Simulation summary

We ran DFT-r2SCAN on germanium on the gallium site (Ge<sub>Ga</sub>) in GaCd<sub>2</sub>AgS<sub>2</sub>Se<sub>2</sub> [Pm, No. 6] (on 1 of 4 sublattice sites) and found that its unit cell dimension a is 6.781 Å, its unit cell dimension b is 4.208 Å, its unit cell dimension c is 7.160 Å, its average of the 4 shortest interatomic distances from the doping site is 2.662 Å and its atomic volume change ΔΩ/Ω<sub>0</sub> is 0.415 %.

We ran r²SCAN+D3(BJ) on iron on the indium site (Fe<sub>In</sub>) (3-fold site) in In<sub>3</sub>Se<sub>4</sub> [R-3m, No. 166] (on 1 of 12 sublattice sites) and found that its unit cell dimension a is 3.979 Å, its unit cell dimension c is 37.98 Å and its atomic volume change ΔΩ/Ω<sub>0</sub> is -1.608 %.

When Sn<sub>2</sub>Cu<sub>2</sub>Pd [P-6m2, No. 187] is calculated with DFT-r2SCAN, the unit cell dimension a is 4.437 Å and the unit cell dimension c is 5.280 Å.

We ran DFT-r2SCAN on mercury on the silver site (Hg<sub>Ag</sub>) in silver nitrate [R-3c, No. 167] (on 1 of 6 sublattice sites) and found that its unit cell dimension a is 5.174 Å, its unit cell dimension c is 17.46 Å, its average of the 6 shortest interatomic distances from the doping site is 2.616 Å and its atomic volume change ΔΩ/Ω<sub>0</sub> is 3.287 %.

We ran DFT-r2SCAN on lithium on the copper site (Li<sub>Cu</sub>) (site 5 of 5) in Al<sub>3</sub>Cu<sub>8</sub>Ni [C2, No. 5] (on 1 of 32 sublattice sites) and found that its unit cell dimension a is 5.186 Å, its unit cell dimension b is 5.181 Å, its unit cell dimension c is 10.98 Å, its average of the 12 shortest interatomic distances from the doping site is 2.588 Å and its atomic volume change ΔΩ/Ω<sub>0</sub> is 0.205 %.

When iron on the cobalt site (Fe<sub>Co</sub>) in CoUO<sub>4</sub> [Imma, No. 74] (on 1 of 4 sublattice sites) is calculated with DFT-PBEsol, the unit cell dimension a is 6.487 Å, the unit cell dimension b is 6.828 Å, the unit cell dimension c is 6.295 Å, the average of the 6 shortest interatomic distances from the doping site is 2.054 Å and the atomic volume change ΔΩ/Ω<sub>0</sub> is 0.427 %.

When phosphorus on the sulfur site (P<sub>S</sub>) in MoNbSSe<sub>3</sub> [Pmm2, No. 25] (on 1 of 4 sublattice sites) is calculated with r²SCAN+D3(BJ), the unit cell dimension a is 3.368 Å, the unit cell dimension b is 12.60 Å, the unit cell dimension c is 5.813 Å, the average of the 3 shortest interatomic distances from the doping site is 2.430 Å and the atomic volume change ΔΩ/Ω<sub>0</sub> is -0.188 %.

When indium on the germanium site (In<sub>Ge</sub>) in SnGe<sub>2</sub>As<sub>4</sub> [P-42m, No. 111] (on 1 of 8 sublattice sites) is calculated with DFT-r2SCAN, the unit cell dimension a is 5.570 Å, the unit cell dimension c is 5.709 Å, the average of the 4 shortest interatomic distances from the doping site is 2.661 Å and the atomic volume change ΔΩ/Ω<sub>0</sub> is 1.194 %.

We ran DFT-PBEsol on Fe<sub>6</sub>CaGe<sub>6</sub> [P6/mmm, No. 191] (remark: doubtful) and found that its unit cell dimension a is 4.997 Å and its unit cell dimension c is 8.002 Å.

We ran DFT-r2SCAN on silicon on the germanium site (Si<sub>Ge</sub>) (site 1 of 3) in AlZn<sub>3</sub>La<sub>2</sub>Ge<sub>4</sub> [C222, No. 21] (on 1 of 12 sublattice sites) and found that its unit cell dimension a is 6.385 Å, its unit cell dimension b is 6.429 Å, its unit cell dimension c is 9.815 Å, its average of the 4 shortest interatomic distances from the doping site is 2.511 Å and its atomic volume change ΔΩ/Ω<sub>0</sub> is -0.464 %.

When BiLaO<sub>2</sub>Se [P2<sub>1</sub>/m, No. 11] is calculated with DFT-HSE06, the unit cell dimension a is 6.840 Å, the unit cell dimension b is 4.094 Å, the unit cell dimension c is 7.857 Å, the crystal density is 7.234 g/cc, the mean NN distance is 2.460 Å and the lattice angle β of the conventional cell is 106.8 degrees.

When CuSbS [Pnma, No. 62] is calculated with DFT-r2SCAN, the unit cell dimension a is 11.96 Å, the unit cell dimension b is 3.999 Å and the unit cell dimension c is 5.646 Å.